Computed values

At the DFT-HSE06 level, tetragonal Hf2Nb2CN3 (P4/mmm) shows a calculated band gap of 0.00 eV.

According to v2-sregTM, D022 TaPd3 (I4/mmm) (+3.6% uniaxial strain along [100], other dimensions held) has a density of states within about 0.2 eV of the Fermi level of 0.385 states/eV per atom and a mean Fermi velocity of 5.072 10⁵ m/s.

At the DFT-r2SCAN level, tetragonal Ta3W (P4/mmm) shows a density of states within about 0.2 eV of the Fermi level of 1.023 states/eV per atom, a mean Fermi velocity of 5.913 10⁵ m/s, a shear modulus (Hill average) of 76.82 GPa, a Young's modulus (Hill average) of 207.4 GPa, an elastic constant C11 of 324.1 GPa and an elastic constant C12 of 183.1 GPa.

According to DFT-PBEsol, cubic NbRh2Cu (Fm-3m) has a density of states within about 0.2 eV of the Fermi level of 0.272 states/eV per atom, a mean Fermi velocity of 4.604 10⁵ m/s, a shear modulus (Hill average) of 42.24 GPa, a Young's modulus (Hill average) of 119.8 GPa, an elastic constant C11 of 246.9 GPa and an elastic constant C12 of 240.2 GPa.